Calculated properties

KAl(CN2)2 in Pnma; r2SCAN+rVV10; volumetric mass density 1.92 g cm⁻³; cohesive energy per atom 5.54 eV per atom
δ-Sb2Te, (01-13) surface; r2SCAN+D4; surface formation energy 0.43 J/m²
Cu2MnTi2O8 in C2; r2SCAN+U (remark: without LO-TO splitting); highest Γ-point phonon frequency 725 cm^-1
Al3Si5As3 in R3m; r²SCAN; G 50 GPa; Young's modulus (Y) 126 GPa
Cs2KNi3O6 in P6/mmm; r2SCAN+U; magnetization M 0.00 μB per atom
Cs4RbTl3Ni8Cr12O48 in R3; r2SCAN+U; V/N 14.6 A^3/atom
Ra4Re6O19 in I23; r2SCAN, quasi-harmonic to first order; α_V/3 at 300 K (r2SCAN) 5.6 ×10⁻⁶ K⁻¹; linear thermal expansivity α averaged from 300 K to 1000 K using the r2SCAN meta-GGA 6.6 ×10⁻⁶ K⁻¹; Grüneisen γ (300 K, r²SCAN) 1.03; r2SCAN thermal pressure coefficient at 300 K 2.26 MPa/K
beta-GaS in P63/mmc; TASK; calculated energy difference ΔE_g between the smallest direct and fundamental band gaps in TASK 0.46 eV
Cs3Al3OSe4S in P21/c; r²SCAN; r2SCAN-calculated ε_inf 3.53
BeB2O4 in I-42d; r²SCAN; formation energy from the elements -2.58 eV per atom
KW2SbO8 in P-1; r²SCAN; G 16 GPa; Young's modulus (Y) 39 GPa
Cu5V2O8 in P-4; r2SCAN+U; G 19 GPa; Young's modulus (Y) 52 GPa
Ti2VMoC4 in P63/mmc; r2SCAN with the coupling to phonons; γ (r2SCAN) 7.77 mJ/(mol K²)
Sr21La6O26 in P1; r²SCAN; visible light transmission (VLT) at 200 nm film thickness 6 %; −ε′/ε″ (555 nm) 0.00; reflectance R at λ = 555 nm 10 %; polarization-dependent reflectance difference (555 nm) 1 points
Ca9Sn3Si4O16I8 in P1; r2SCAN+rVV10; maximum acousto-optical figure of merit n⁶p²/(ρv³) for longitudinal sound waves 95.19 10⁻¹⁵ s³/kg; maximum n⁷p²/(ρv) for Brillouin scattering 1020 10⁻⁹ m² s/kg; orientation-averaged dn/dp 40.38 10⁻³ per GPa; largest stress-optical coefficient 46.04 per TPa
MgGe2Br6 in Pa-3; HSE06; magnetization M 0.00 μB per atom